With r²SCAN+rVV10, we obtain for GaMg2AgTe4 (I-42m) a magnetic moment of 0.00 μ_B/atom.

Calculations on Ge2MoN4 (P21/m) with r2SCAN yield a magnetic moment of 0.00 μ_B/atom.

Calculations on Ga2GeO5 (C2/c) with r2SCAN yield a magnetic moment of 0.00 μ_B/atom.

With r2SCAN, we obtain for Cs3Na9B4O12 (Cm) a magnetic moment of 0.00 μ_B/atom.